Calculated properties

1. Be4TeO7 in F-43m: DFT (r2SCAN) mean Bader atomic volume of beryllium 1.4 Å^3, mean Bader atomic volume of tellurium 8.1 Å^3, mean Bader atomic volume of oxygen 13.4 Å^3
2. Sr$_{3}$LaAs$_{3}$ in P2$_{1}$3, no. 198: r2SCAN+rVV10 mean Bader atomic volume of strontium 20.1 Å^3, mean Bader atomic volume of lanthanum 24.6 Å^3, mean Bader atomic volume of arsenic 40.3 Å^3
3. Tl$_{2}$SrPuCl$_{8}$ in P$\bar{1}$, no. 2: r2SCAN+U mean Bader atomic volume of thallium 33.5 Å^3, mean Bader atomic volume of strontium 20.1 Å^3, mean Bader atomic volume of plutonium 18.2 Å^3, mean Bader atomic volume of chlorine 35.2 Å^3
4. NiHfF$_{6}$ in Fm$\bar{3}$m, no. 225: r2SCAN+U mean Bader atomic volume of nickel 8.7 Å^3, mean Bader atomic volume of hafnium 9.8 Å^3, mean Bader atomic volume of fluorine 16.0 Å^3
5. NiS$_{2}$O$_{6}$F$_{2}$ in P$\bar{3}$, no. 147: r2SCAN+U+rVV10 mean Bader atomic volume of nickel 8.6 Å^3, mean Bader atomic volume of sulfur 3.6 Å^3, mean Bader atomic volume of oxygen 14.7 Å^3, mean Bader atomic volume of fluorine 14.6 Å^3
6. YPd$_{2}$B in P6$_{2}$22, no. 180: DFT (r2SCAN) mean Bader atomic volume of yttrium 14.7 Å^3, mean Bader atomic volume of palladium 20.5 Å^3, mean Bader atomic volume of boron 8.9 Å^3
7. ScVC$_{2}$ in P6$_{3}$/mmc, no. 194: DFT (r2SCAN) mean Bader atomic volume of scandium 9.6 Å^3, mean Bader atomic volume of vanadium 8.9 Å^3, mean Bader atomic volume of carbon 12.0 Å^3
8. K2BeSi4O10 in P21/c: DFT (r2SCAN) mean Bader atomic volume of potassium 20.8 Å^3, mean Bader atomic volume of beryllium 1.4 Å^3, mean Bader atomic volume of silicon 2.8 Å^3, mean Bader atomic volume of oxygen 17.6 Å^3
9. TlBS$_{3}$ in P2$_{1}$/c, no. 14: DFT (r2SCAN) mean Bader atomic volume of thallium 31.1 Å^3, mean Bader atomic volume of boron 3.6 Å^3, mean Bader atomic volume of sulfur 25.2 Å^3
10. Ag$_{7}$Te$_{2}$Se$_{2}$ in Cm, no. 8: DFT (r2SCAN) mean Bader atomic volume of silver 21.1 Å^3, mean Bader atomic volume of tellurium 32.1 Å^3, mean Bader atomic volume of selenium 26.6 Å^3
11. BaAgAuGeS$_{4}$ in C2, no. 5: r2SCAN+rVV10 mean Bader atomic volume of silver 21.3 Å^3, mean Bader atomic volume of barium 26.9 Å^3, mean Bader atomic volume of gold 24.9 Å^3, mean Bader atomic volume of germanium 12.6 Å^3, mean Bader atomic volume of sulfur 26.6 Å^3
12. RbBr·H$_{2}$O in Pmma, no. 51: r2SCAN+rVV10 mean Bader atomic volume of rubidium 28.9 Å^3, mean Bader atomic volume of oxygen 21.8 Å^3, mean Bader atomic volume of hydrogen 2.5 Å^3, mean Bader atomic volume of bromine 45.5 Å^3